First-principles data

monoclinic Pt₃TeSe₂S₃ [Cm] by PET-OMat-S (machine-learned potential) (remark: doubtful: it includes the strain energy of another functional's geometry) => enthalpy of mixing ΔH_mix from the Cm end members Pt₃TeS₅ and Pt₃TeSe₅ 4.919 meV atom⁻¹
monoclinic RuAsSe(110) surface [P2₁/c], 8.2 Å slab by r²SCAN => ionization potential (IP) 5.09 eV
CdI₂ (cadmium iodide), Zn at the Cd position in a sheet, 1 in every 16 substituted by r²SCAN => lattice parameter a 4.288 Å, vertical distance between the top and bottom atoms 3.446 Å, average bond length at the dopant site (6 nearest neighbors) 2.889 Å, per-atom area change ΔA/A_0 -0.592 %
Zr2Ni7 [C2/m], (001) surface, 6.0 Å film by r²SCAN => N(E) within ~0.2 eV of E_F 1.419 states/eV per atom